Computed values

SiH2I adsorbed on Si-terminated tetragonal WSi2(112) precovered with 6.4 Br per nm², 1.24 nm² cell
functional: RPBE//rev-vdW-DF2
remark: the same calculation in rev-vdW-DF2 missed its lab check on clean surfaces; the surface itself rearranges; the layer rearranges into a higher form than its reference, and a lower one may exist; an adsorbed state may be short-lived; the layer has a lower arrangement that the search missed
change in adsorption energy from the clean surface (positive if weaker): 2.02 eV